First-principles data

HSE06 hybrid DFT predicts that a pair made of As on a lattice site and C in an interstitial position in diamond cubic Si (charge 0, spin 1/2, about Cs symmetry, nucleus: Si with 3 Si at 2.31 to 2.37 Å and 1 As at 2.34 Å, 3.36 Å from the atom with the most spin, mean of 2 alike) (remark: sensitive to the k-mesh; the isotropic part lacks core polarization) has a ²⁹Si A-tensor principal component of least magnitude of -27.5 MHz, a middle principal silicon-29 HFC value by magnitude of -28.2 MHz and a silicon-29 hyperfine interaction along the principal axis of strongest coupling of -44.3 MHz.